First-principles data

ε-TiH2 in I4/mmm, tetragonal by DFT (LDA) (remark: doubtful) -> mean Fermi velocity 2.180 10⁵ m/s
monoclinic ordered RbTa0.5Nb0.5O3 in Pm, monoclinic, on the lattice of K2TaNbO6 by DFT-PBEsol -> calculated smallest direct gap 2.158 eV
calcite-type CrBO3, no spin by PW91 (remark: doubtful: it includes the strain energy of another functional's geometry) -> energy relative to the ferromagnetic start 1708 meV per Cr atom
monoclinic NbTi3Si2Ge2 in Pm, monoclinic by PET-MAD-S 1.6 (machine-learned potential) -> volume 15.7 Å³ per atom
trigonal In2AlN2As in P3m1, trigonal by DFT-r2SCAN -> volume 17.8 Å³ per atom
trigonal Zn3SSeTe in P3m1, trigonal by r2SCANh -> calculated smallest direct gap 1.487 eV
rock-salt HfC by DFT-r2SCAN (remark: without LO-TO splitting) -> highest zone-center phonon 421 cm⁻¹
CuPt-ordered GaAlAs2 in R3m by DFT-r2SCAN -> electron effective mass 0.09 electron masses
orthorhombic MoSb2 in Pnnm, orthorhombic by PET-OMat-S (machine-learned potential) -> volume 24.5 Å³ per atom
orthorhombic Mn3NiP2 in Pmc21, orthorhombic by DFT-PBE -> calculated gap between filled and empty bands at the mesh's k-points, which can be wider than the band gap (0 if under 0.1 eV) 0.00 eV
trigonal GaAlSbBi in P3m1, trigonal, +1.5% biaxial strain in the (0001) plane by PW91 (remark: without LO-TO splitting) -> highest zone-center phonon 296 cm⁻¹
CdZnS2 in P-4m2, -4.5% biaxial strain in the (001) plane by Stillinger-Weber (force field) -> energy relative to the unstrained cell 34.45 meV/atom, mean in-plane stress, positive in tension -5.378 GPa
rhombohedral ordered Na0.5Li0.5BiO3 in R3, rhombohedral, on the lattice of NaLiNb2O6 by HSE06@PBE -> calculated band gap 1.85 eV
cubic PtNiSi in F-43m, cubic by DFT-PBEsol -> density of states within about 0.2 eV of the Fermi level 0.597 states/eV per atom, mean Fermi velocity 6.781 10⁵ m/s
antifluorite K2Te, at 4 GPa by GW (G₀W₀@LDA) -> calculated band gap 4.00 eV
trigonal ordered Sn0.25Si0.75O2 in P3, trigonal, at 1.5 GPa by WC -> hole mass (harmonic mean over directions) 2.190 m_e
MoS2, two-dimensional structure by DFT-PBEsol -> electron affinity 4.12 eV
tetragonal V9FeC6 in I4/m, tetragonal by DFT-PBE -> volume 9.3 Å³ per atom
hexagonal HfWN2 in P-6m2, hexagonal, at 7.5 GPa by DFT-PBEsol -> lattice constant a 2.923 Å, density 15.60 g/cm³, mean distance to the nearest neighbour 2.160 Å
rhombohedral LaScS2Cl2 in R3m, rhombohedral, at 6 GPa by DFT-PBE -> calculated band gap 2.28 eV
Janus SnSSe by DFT (LDA) -> calculated smallest direct gap 0.999 eV
tetragonal NaLaTi2O6 in P4/mmm, tetragonal, -1.6% uniaxial strain along [110] by DFT-PBEsol -> calculated band gap 1.95 eV
monoclinic VW4Ge3Si7 in Cm, monoclinic by DFT-PBEsol -> volume 13.7 Å³ per atom
rhombohedral CdSnO3 in R32, rhombohedral, -1.6% biaxial strain in the (11-20) plane by DFT-PBEsol -> strain normal to the (11-20) plane 1.661 %